DFT results

monoclinic LiNaNbO6Ta (C2), neutral point defect Na_i, 30-atom cell, from the pure elements
functional: DFT (PBE)
formation energy: 0.49 eV